Simulation summary

Crystal & Space group & System & Functional & Remark & Result \\
\hline
GaAl2N3 & P63mc & neutral N vacancy (next to 1 Al and 3 Ga), 48-atom cell & DFT-HSE06 & doubtful & net spin moment of the cell 0.500 μB; largest spin moment on one atom 0.076 μB \\
ZnSiO3 & C2/m & (001) surface, 5.5 Å film & WC & - & electron affinity 4.39 eV \\
ordered Ta$_{0.5}$Nb$_{0.5}$P(100) surface & Imm2, #44 & slab thickness = 5.0 Å & DFT-PBEsol & - & work function 4.58 eV \\
GeBi$_2$Te$_4$ & R3m, #160 & two-dimensional structure, thickness 1 layer & DFT (LDA) & doubtful & ionization potential 5.46 eV \\
copper gallium telluride (CuGaTe$_2$) & R3m, #160 & Cu-site Pd, substitution level 1/7 & DFT-PBE & - & density of states within about 0.4 eV of the Fermi level 0.243 states/eV per atom \\
Al$_2$Cu & - & film with its surfaces parallel to the (110) planes, ≈8-Å-thick layer & DFT-PBE & - & lattice constant a 4.091 Å; lattice constant b 5.786 Å; mean distance to the nearest neighbour 2.517 Å; height between the outermost atoms 6.254 Å \\
ordered YSc$_{1.5}$Al$_{0.5}$N$_3$ & P3m1, #156 & - & DFT-PBEsol & - & calculated gap between filled and empty levels 0.000 eV \\
MoNbS$_2$Se$_2$ & P3m1, #156 & - & r²SCAN+D3(BJ)-ATM & - & density of states within about 0.4 eV of the Fermi level 0.369 states/eV per atom \\
SnTi2S6 & P-3m1 & Bi substituting for S (site 1 of 3), 16.7% Bi & PBE0 & - & calculated gap between filled and empty levels 0.000 eV \\
Sr2TiSnO6 & I4/m & (100) surface, 11.3 Å film & DFT-PBE & - & surface energy 0.94 J/m² \\
ordered Ge$_{0.25}$Si$_{0.75}$O$_2$ & Cmmm, #65 & - & PBEsol+D3(BJ) & - & calculated band gap 3.60 eV \\
MgZnInAl3O8 & Cm & - & DFT-r2SCAN & doubtful: it includes the strain energy of another functional's geometry & energy of mixing from Mg2InAl3O8 and Zn2InAl3O8 in the Cm structure -0.043 meV/atom \\
ScInN2 & Pmmn & (010) surface, 4.5 Å film & PET-MAD-S 1.6 (machine-learned potential) & - & surface energy 1.08 J/m² \\
InGaSSe & R3m & - & PBE+D3(BJ) & - & formation energy -0.55 eV per atom \\
HfZrTiSe$_6$ & - & two-dimensional structure & revPBE & - & electron affinity 5.12 eV \\
wurtzite boron nitride & - & N-site P, substitution level 1/18 & DFT-PBE & - & substitution energy 6.32 eV \\
1T-tantalum diselenide & - & Se-site P, 5.56% P-doped, under -3% (0001) epitaxial strain & PBE+D3(BJ) & - & lattice constant a 3.337 Å; lattice constant c 6.209 Å; mean distance from the doped site to its 3 nearest neighbours 2.460 Å; change in volume per atom -0.634 % \\
HfSeTe & - & Se-site P in a sheet, in-plane strain ε$_{xx}$ = ε$_{yy}$ = +2.4%, 25% P & DFT-r2SCAN & - & calculated widest gap near the Fermi level 0.376 eV; calculated gap between filled and empty levels 0.000 eV \\
W$_2$MoSi$_6$ & C222, #21 & - & DFT-r2SCAN & - & lattice constant a 4.582 Å; lattice constant b 7.941 Å; lattice constant c 6.601 Å \\
MnFeB$_2$ & Pmc2$_1$, #26 & - & DFT-PBE & doubtful: it includes the strain energy of another functional's geometry & formation energy -0.45 eV per atom \\
HfPtS$_2$Se$_2$(110) surface & Imm2, #44 & slab thickness = 15.8 Å & DFT-r2SCAN & - & electron affinity 5.43 eV \\
HfNbS$_4$ & P$\bar{3}$m1, #164 & Hf-site Ta, substitution level 1/4 & DFT (LDA) & doubtful & density of states within about 0.4 eV of the Fermi level 0.424 states/eV per atom \\
ScVB2 & P21/m & (010) surface, 7.6 Å film & DFT-PBE & - & work function 3.59 eV \\
Hf3Nb2C2N3 & Imm2 & - & DFT-r2SCAN & - & density of states within about 0.4 eV of the Fermi level 0.361 states/eV per atom \\